Calculations on a freestanding NW (wire axis ∥ [111], D = 1.3 nm) of RhSi (rhodium silicide) in #198 (longitudinal transport at 300 K, one 84-atom Rh42Si42 unit per period) with RPBE on rescaled r2SCAN geometries (remark: not checked against measurements; partly reconstructed from the ideal cut) yield a ballistic conductance (Fermi level shifted by -0.2 eV) of 1.41 G₀, a ballistic conductance (Fermi level shifted by -0.1 eV) of 1.74 G₀, a ballistic conductance (Fermi level shifted by +0.1 eV) of 1.88 G₀ and a ballistic conductance (Fermi level shifted by +0.2 eV) of 1.75 G₀.
With RPBE on rescaled r2SCAN geometries, we obtain for a freestanding NW (wire axis ∥ [110], D = 2.29 nm) of Ag (silver) in #225 (69 atoms per unit cell, T = 300 K, transport along the wire axis) (remark: not checked against measurements) a ballistic conductance of 47.8 G₀, a ballistic conductance per cross-sectional area of 0.856 ×10¹⁵ S/m², a ratio to the bulk's ballistic conductance per area of 0.988 and a ratio to the bulk's conductivity (at the same constant relaxation time) of 0.909.
With RPBE on rescaled r2SCAN geometries, we obtain for a freestanding NW (wire axis ∥ [10-10], D = 0.82 nm) of NbSi2 (niobium disilicide) in #180 (longitudinal transport at 300 K, one 30-atom Nb10Si20 unit per period) (remark: not checked against measurements; its moments gain little, and may vanish with more k-points) a ballistic conductance (Fermi level shifted by -0.2 eV) of 3.44 G₀, a ballistic conductance (Fermi level shifted by -0.1 eV) of 3.19 G₀, a ballistic conductance (Fermi level shifted by +0.1 eV) of 3.06 G₀ and a ballistic conductance (Fermi level shifted by +0.2 eV) of 2.33 G₀.
Calculations on a freestanding NW (wire axis ∥ [010], D = 1.36 nm) of PdSi (palladium monosilicide) in #62 (longitudinal transport at 300 K, one 34-atom Pd17Si17 unit per period) with PBEsol on rescaled r2SCAN geometries (remark: not checked against measurements) yield a ballistic conductance of 8.00 G₀, a ballistic conductance per cross-sectional area of 0.430 ×10¹⁵ S/m², a ratio to the bulk's ballistic conductance per area of 0.862 and a ratio to the bulk's conductivity (at the same constant relaxation time) of 0.486.
Calculations on a free-standing 0.41 nm diameter [001] nanowire of HfSi2 in Cmcm (3 atoms per repeat, as HfSi2, 300 K, current along the wire) with PBEsol on rescaled r2SCAN geometries (remark: not checked against measurements; functionals differ widely on its moments; gapped, so only thermal carriers conduct and the value is very unsure) yield a ballistic conductance of 1.42 G₀, a ballistic conductance per cross-sectional area of 0.837 ×10¹⁵ S/m², a ratio to the bulk's ballistic conductance per area of 1.99 and a ratio to the bulk's conductivity (at the same constant relaxation time) of 0.916.
With RPBE on rescaled r2SCAN geometries, we obtain for a freestanding NW (wire axis ∥ [110], D = 0.8 nm) of Pt2Si (diplatinum silicide) in #139 (longitudinal transport at 300 K, one 18-atom Pt12Si6 unit per period) (remark: not checked against measurements; very sensitive to the Fermi level) a ballistic conductance (Fermi level shifted by -0.2 eV) of 2.35 G₀, a ballistic conductance (Fermi level shifted by -0.1 eV) of 1.62 G₀, a ballistic conductance (Fermi level shifted by +0.1 eV) of 1.96 G₀ and a ballistic conductance (Fermi level shifted by +0.2 eV) of 2.36 G₀.
With r2SCAN, we obtain for a free-standing 1.19 nm diameter [0001] nanowire of Ni2Al3 in P-3m1 (40 atoms per repeat, as Al24Ni16, 300 K, current along the wire) (remark: not checked against measurements) a ballistic conductance of 9.03 G₀, a ballistic conductance per cross-sectional area of 0.631 ×10¹⁵ S/m², a ratio to the bulk's ballistic conductance per area of 1.48 and a ratio to the bulk's conductivity (at the same constant relaxation time) of 0.885.
Calculations on a freestanding NW (wire axis ∥ [001], D = 1.28 nm) of TiSi2 (titanium disilicide) in #70 (axes chosen so that a < b < c, 78-atom Ti26Si52 repeat unit, axial transport at 300 K) with PBEsol on rescaled r2SCAN geometries (remark: not checked against measurements; partly reconstructed from the ideal cut; functionals differ widely on its moments; very sensitive to the Fermi level) yield a ballistic conductance of 1.22 G₀, a ballistic conductance per cross-sectional area of 0.0745 ×10¹⁵ S/m², a ratio to the bulk's ballistic conductance per area of 0.138, a ratio to the bulk's conductivity (at the same constant relaxation time) of 0.0183 and a share of the ballistic conductance in the better-conducting spin channel of 51 %.
Calculations on a free-standing 1.83 nm diameter [110] nanowire of RuAl in Pm-3m (84 atoms per repeat, as Al42Ru42, 300 K, current along the wire) with RPBE on rescaled r2SCAN geometries (remark: not checked against measurements; functionals differ widely on its moments; the k-mesh may miscount a channel) yield a ballistic conductance of 16.0 G₀, a ballistic conductance per cross-sectional area of 0.458 ×10¹⁵ S/m², a ratio to the bulk's ballistic conductance per area of 0.345, a ratio to the bulk's conductivity (at the same constant relaxation time) of 0.120 and a share of the ballistic conductance in the better-conducting spin channel of 50 %.
Calculations on a freestanding NW (wire axis ∥ [110], D = 0.87 nm) of Co (cobalt) in #225 (14 atoms per unit cell, T = 300 K, transport along the wire axis) with r2SCAN on rescaled PBEsol geometries (remark: not checked against measurements; a lower magnetic state may have been missed) yield a ballistic conductance of 10.7 G₀, a ballistic conductance per cross-sectional area of 1.36 ×10¹⁵ S/m², a ratio to the bulk's ballistic conductance per area of 1.05, a ratio to the bulk's conductivity (at the same constant relaxation time) of 1.01 and a share of the ballistic conductance in the majority spin channel of 47 %.
With r2SCAN, we obtain for a free-standing 0.82 nm diameter [001] nanowire of TiSi in Pnma (18 atoms per repeat, as Ti9Si9, 300 K, current along the wire) (remark: not checked against measurements; magnetic here, unlike the bulk, perhaps spuriously; another spin state competes; another spin state is nearly tied, and may conduct very differently; very sensitive to the Fermi level; a lower magnetic state may have been missed) a ballistic conductance of 1.59 G₀, a ballistic conductance per cross-sectional area of 0.232 ×10¹⁵ S/m², a ratio to the bulk's ballistic conductance per area of 0.999, a ratio to the bulk's conductivity (at the same constant relaxation time) of 0.731 and a share of the ballistic conductance in the majority spin channel of 34 %.
Calculations on a freestanding NW (wire axis ∥ [2-1-10], D = 0.76 nm) of Pt2Al3 in #164 (longitudinal transport at 300 K, one 12-atom Al7Pt5 unit per period) with PBEsol + non-self-consistent spin-orbit coupling on rescaled r2SCAN geometries (remark: not checked against measurements) yield a ballistic conductance (Fermi level shifted by -0.2 eV) of 3.35 G₀, a ballistic conductance (Fermi level shifted by -0.1 eV) of 3.12 G₀, a ballistic conductance (Fermi level shifted by +0.1 eV) of 4.07 G₀ and a ballistic conductance (Fermi level shifted by +0.2 eV) of 3.50 G₀.